{"compound": "CdHfN2", "space_group": "I41/amd", "method": "DD-RSH-CAM", "computed minimum direct energy gap [eV]": 2.638}
{"compound": "V3Cr5", "space_group": "P4/mmm", "method": "LDA", "DOS near E_F (about ±0.2 eV) [states/eV per atom]": 0.612}
{"compound": "Al5 Ru2 Ta1", "space_group": "No. 139", "method": "MACE-MPA-0 (machine-learned potential)", "Hill shear modulus [GPa]": 84.10, "isotropic Young's modulus in the Voigt–Reuss–Hill (VRH) scheme [GPa]": 213.4, "c11 [GPa]": 255.2, "c12 [GPa]": 101.7, "c13 [GPa]": 115.5, "c33 [GPa]": 210.4}
{"compound": "SmFeGe", "space_group": "P4/nmm", "method": "r2SCAN", "computed band gap E_g [eV]": 0.0}
{"compound": "Al2 Ba1 O6 Ti1", "space_group": "No. 14", "system": "P = 2.5 GPa", "method": "PBEsol", "average volume per atom [Å3/atom]": 12}
{"compound": "C3 Hf1 Si1 Ti3", "space_group": "No. 160", "system": "+0.5% [0001] uniaxial strain", "method": "r2SCAN", "average transverse strain [%]": -0.095}
{"compound": "BeZnSe2", "space_group": "Pmc21", "method": "r2SCAN", "computed band gap E_g [eV]": 3.0}
{"compound": "Ni7 Ta1", "space_group": "No. 225", "method": "r2SCAN", "lattice parameter a [Å]": 7.133, "volumetric mass density [g/cm3]": 10.83, "⟨d_NN⟩ [Å]": 2.522}
{"compound": "CrTi5MoN7", "space_group": "R3m", "system": "on the lattice of CrTi5HfN7", "method": "r2SCAN", "computed band gap E_g [eV]": 0.0}
{"compound": "In2 O7 Si2", "space_group": "No. 11", "system": "-0.75% [100] uniaxial strain", "method": "PBEsol", "ΔE vs. the undeformed cell [meV atom⁻¹]": 0.311, "σ_uniaxial (tensile > 0) [GPa]": -0.991}
{"compound": "Cu2Al3", "space_group": "P-3m1", "system": "+1.6% biaxial strain in the (10-10) plane, other dimensions held", "method": "PBEsol+D3", "DOS near E_F (about ±0.2 eV) [states/eV per atom]": 0.283}
{"compound": "Fe1 Sc2 Sn2 Tl4", "space_group": "No. 139", "method": "r2SCAN", "remark": "doubtful", "E_f [eV/atom]": 0.0}
{"compound": "N2 Ra1", "space_group": "No. 15", "system": "under biaxial strain of -1.5% in the (010) plane", "method": "TASK", "DOS near E_F (about ±0.2 eV) [states/eV per atom]": 0.592}
{"compound": "21H-SiC", "space_group": "P3m1", "system": "-2% biaxial strain in the (0001) plane", "method": "SevenNet-0 (machine-learned potential)", "ΔE vs. the undeformed cell [meV atom⁻¹]": 13.37, "average in-plane stress (tensile positive) [GPa]": -10.61}
{"compound": "MgMnCoPt", "space_group": "P-42m", "method": "r2SCAN", "magnetic moment [μB per atom]": 1.3}
{"compound": "Ba2 Cl2 P1 Tl1", "space_group": "No. 187", "system": "-1.5% [1-100] uniaxial strain", "method": "rev-vdW-DF2", "average volume per atom [Å3/atom]": 35}
{"compound": "Ca1 F4 H2", "space_group": "No. 70", "method": "PBEsol", "E_f [eV/atom]": -2.7}
{"compound": "Al2 C3 W5", "space_group": "No. 166", "system": "-4.5% biaxial strain in (11-20), no Poisson relaxation", "method": "r2SCAN", "⟨d_NN⟩ [Å]": 2.180, "shortest C–neighbor distance in the first coordination shell [Å]": 2.049, "maximum distance from C to its first-shell neighbors [Å]": 2.147}
{"compound": "Au1 Pd6 Pt1", "space_group": "No. 123", "method": "HSE06", "remark": "without LO-TO splitting", "highest optical phonon frequency at Γ [cm⁻¹]": 216}
{"compound": "MoSn2S2Se4", "space_group": "P3m1", "system": "at 4.5 GPa", "method": "LDA", "computed band gap E_g [eV]": 0.0}
{"compound": "Bi2 Fe1 O6 Sc1", "space_group": "No. 148", "method": "r2SCAN", "directionally averaged hole effective mass (harmonic mean) [m0]": 1.593, "maximum local spin moment [μ_B]": 4.119}
{"compound": "Hg1 Se7 Te1 Zn7", "space_group": "No. 156", "method": "PBEsol", "average volume per atom [Å3/atom]": 24}
{"compound": "Cl6 Cu1 Ni1 Rb2", "space_group": "No. 164", "system": "under biaxial strain of +2% in the (0001) plane", "method": "r2SCAN", "lattice parameter a [Å]": 7.099, "unit-cell parameter c [Å]": 5.873, "volumetric mass density [g/cm3]": 3.277, "⟨d_NN⟩ [Å]": 2.639, "shortest Cl–neighbor distance in the first coordination shell [Å]": 2.408, "maximum distance from Cl to its first-shell neighbors [Å]": 2.430}
{"compound": "Mo5 Ti3", "space_group": "No. 123", "system": "under biaxial strain of -1.2% in the (110) plane", "method": "r2SCAN", "lattice parameter a [Å]": 3.147, "unit-cell parameter c [Å]": 12.55, "volumetric mass density [g/cm3]": 8.331, "⟨d_NN⟩ [Å]": 2.664, "shortest Ti–neighbor distance in the first coordination shell [Å]": 2.682, "maximum distance from Ti to its first-shell neighbors [Å]": 3.147}